First-principles data

1. BN in F-43m, interstitial N, charge +1, spin 1, about D2d symmetry, nucleus: B with 4 N at 1.55 to 1.59 Å, 2.87 Å from the atom with the most spin, mean of 8 alike: DD-PBE0 on HSE06 geometries isotropic hyperfine parameter a for ¹¹B 0.09 MHz, dipolar hyperfine coupling T of ¹¹B (A∥ = a_iso + 2T) 0.75 MHz, ¹¹B nuclear quadrupole coupling eQV_zz/h -0.28 MHz, N↑ − N↓ in the atom's Voronoi cell 0.000 electrons